Simulation summary

| Formula | Space group | System | Theory | Remark | Result |
|---|---|---|---|---|---|
| cobalt disilicide | #225 | Si randomly substituted for Co, 2.9 defects per 100 lattice sites, i.e. 9% of the Co sublattice, static lattice, directionally averaged | r2SCAN + Kubo-Greenwood on PBEsol geometries | not checked against measurements | residual resistivity 23.0 μΩ cm; residual resistivity per defect concentration 7.9 μΩ cm per % of sites |
| O vacancy with added H and F near the a-SiO$_2$/a-InGaZnO$_4$ interface | - | 0.8 angstroms inside the InGaZnO$_4$ (amorphous) from interface 1 | HISS | one site in one model; a lower structure may be missing; not checked against measurements | binding energy (positive if bound) relative to a free H atom and a free F atom (charge +2 before and after) 7.97 eV; binding energy (positive if bound) relative to a free H atom and a free F atom (Fermi level at the VBM of amorphous InGaZnO4) 7.97 eV; binding energy (positive if bound) relative to a free H atom and a free F atom (Fermi level at mid-gap of amorphous InGaZnO4) 7.97 eV; binding energy (positive if bound) relative to a free H atom and a free F atom (Fermi level at the CBM of amorphous InGaZnO4) 7.97 eV |
| Ga2O3 | C2/m | β-gallia-type structure, axes b < c < a, β = 104°, in shear on (100) along [010], other stresses relaxed | PBEsol | not checked against measurements; the functionals may not fail in the same way; in r2SCAN an instability sets in before the peak; the crystal gives way abruptly | engineering shear strain at the peak stress 16.6 % |
| single Ru atom adsorbed on the bcc W(110) surface in each periodic cell | - | 114 Å² surface supercell | LAK + Boltzmann transport | the same calculation in r2SCAN missed its lab check | diffuseness 1 - p of electron scattering (share of drift momentum lost, 0 if specular) 0.279; added resistivity times thickness per surface of a thick film (averaged over current directions) 4.56 μΩ cm nm; added resistivity times thickness per surface of a thick film (current along [001]) 5.87 μΩ cm nm; added resistivity times thickness per surface of a thick film (current along [1-10]) 3.24 μΩ cm nm; diffuse-scattering cross-section per defect 28.5 Å²; rise in resistivity times thickness over the clean surface's, scaled to one defect per nm² 4.66 μΩ cm nm |